Calculated properties

optB88-vdW gives FeNi (P$\bar{6}$m2) (strained +3% in shear between [1$\bar{1}$00] and [0001]) a mean density of states in a window of roughly ±0.2 eV centred on E$_F$ of 0.955 states/eV per atom, a mean Fermi speed of 3.088 10⁵ m/s, a spin polarization ratio near the Fermi energy of -52.50 %, a highest spin magnetic moment among all atomic sites of 2.431 Bohr magnetons, a strain energy of 1.995 meV atom⁻¹ and a shear stress component of 1.907 GPa. Experimentally, unstrained Fe0.5Ni0.5 (alloy, Fm-3m) has an ordered moment of 2.6 μB (for Fe, neutron diffraction and magnetometry).
PBEsol predicts that corundum-type O$_3$Ti$_2$ (R$\bar{3}$c) (remark: doubtful) has a mean density of states in a window of roughly ±0.2 eV centred on E$_F$ of 0.425 states/eV per atom.